Crystal; Case; Theory; Remark; Result
amorphous In-Ga-O with In:Ga = 2:1; "In atom (neighbours O at 2.09, 2.10, 2.12, 2.17 and 2.25 Å; nearest metal Ga at 3.03 Å; 2.55 Å from the defect) at an O vacancy (charge +2; the missing O was bonded to 3 In; nearest metals In at 2.3 Å, In at 2.6 Å, Ga at 2.9 Å, In at 3.3 Å and Ga at 3.4 Å)"; LAK ΔSCF on r²SCAN geometries; "not checked against measurements; a learned potential made the glass; without the cell's charged background, about 0.2 eV higher per unit of positive charge"; core-level In 3d binding-energy shift (relative to its element's mean in the defect-free film) 0.23 eV
amorphous Al2O3 on amorphous InGa3Zn2O8; "In atom (bonded to 6 O at 2.07 to 2.43 Å; bonded to the added O; 5.6 Å into the amorphous InGa3Zn2O8 from the other interface) at interstitial O (charge 0; 6.4 Å into the amorphous InGa3Zn2O8 from the interface) in a stack"; HSE06 ΔSCF; "atoms' shifts narrowly missed their lab check; one small model of the interface; includes a wider rearrangement of the stack; atoms move off their sites"; core-level In 3d binding-energy shift (relative to the mean line inside the amorphous InGa3Zn2O8 without the defect) 0.23 eV